Simulation summary

MoWRu₂Co₄ in Amm2
functional: DFT (PBEsol)
E_f: -0.07 eV/atom